Zr₂CoNiIn (space group Cmmm) by DFT-PBEsol -> density of electronic states g(E) within roughly 0.2 eV on either side of the Fermi level 0.707 states/eV per atom
MgSnGe2Sb4 (space group Cm), -3% uniaxial strain along [010] by DFT (LDA) -> density of electronic states g(E) within roughly 0.2 eV on either side of the Fermi level 0.412 states/eV per atom, uniaxial stress (+ tensile, − compressive) -3.580 GPa
Ta₂MnFe (space group P4/mmm) by DFT-PBE -> density of electronic states g(E) within roughly 0.2 eV on either side of the Fermi level 0.652 states/eV per atom, spin polarization near the Fermi level 58.33 %, largest on-site spin moment 1.062 Bohr magnetons
TiMoS₂Se₂ (space group P3m1), +4.5% biaxial strain in (0001), no Poisson relaxation by DFT (LDA) (remark: doubtful) -> density of electronic states g(E) within roughly 0.2 eV on either side of the Fermi level 0.276 states/eV per atom
PtIrGe (space group F4̄3m) by r2SCAN+rVV10 -> density of electronic states g(E) within roughly 0.2 eV on either side of the Fermi level 0.298 states/eV per atom, ⟨v_F⟩ 10.35 10⁵ m/s
CaCu5-type LaCu₅ (space group P6/mmm) by vdW-DF-C09 -> density of electronic states g(E) within roughly 0.2 eV on either side of the Fermi level 0.667 states/eV per atom
InBi (space group Immm), +1% uniaxial strain along [100] by DFT-PBEsol -> density of electronic states g(E) within roughly 0.2 eV on either side of the Fermi level 0.441 states/eV per atom, ⟨v_F⟩ 11.46 10⁵ m/s, uniaxial stress (+ tensile, − compressive) 0.821 GPa
ordered Zr₀.₅Hf₀.₅N (space group P4/mmm) by DFT-PBE -> density of electronic states g(E) within roughly 0.2 eV on either side of the Fermi level 0.303 states/eV per atom, ⟨v_F⟩ 10.42 10⁵ m/s
Pd2Si (space group P63/mmc), at 10 GPa by LDA+SOC -> density of electronic states g(E) within roughly 0.2 eV on either side of the Fermi level 0.447 states/eV per atom
Ta3GeSi5 (space group Cm) by DFT-PBE -> density of electronic states g(E) within roughly 0.2 eV on either side of the Fermi level 0.281 states/eV per atom
GeSi₃C₃Sn (space group Pm), -2.4% biaxial strain in (010), no Poisson relaxation by DFT (LDA) -> density of electronic states g(E) within roughly 0.2 eV on either side of the Fermi level 0.076 states/eV per atom, strain energy per atom 20.16 meV per atom, avg. in-plane stress (+ = tension) -10.27 GPa
Sc₂MnS₄Cl₂ (space group I4/mmm) by r2SCAN+rVV10 -> density of electronic states g(E) within roughly 0.2 eV on either side of the Fermi level 0.572 states/eV per atom, largest on-site spin moment 3.653 Bohr magnetons
orthorhombic PtSi (space group Pnma) by DFT-PBE -> density of electronic states g(E) within roughly 0.2 eV on either side of the Fermi level 0.224 states/eV per atom
ZrTi₂N₃ (space group P3̄m1), external pressure of 5 GPa by PW91 -> density of electronic states g(E) within roughly 0.2 eV on either side of the Fermi level 0.352 states/eV per atom
tetragonal CrB (space group I4₁/amd), uniaxial ε_[100] = -1.5%, ε_⊥ = 0 by rev-vdW-DF2 -> density of electronic states g(E) within roughly 0.2 eV on either side of the Fermi level 0.507 states/eV per atom
La₂AlAs₃ (space group P6̄m2), external pressure of 1.5 GPa by PBE+D3(BJ) -> density of electronic states g(E) within roughly 0.2 eV on either side of the Fermi level 0.507 states/eV per atom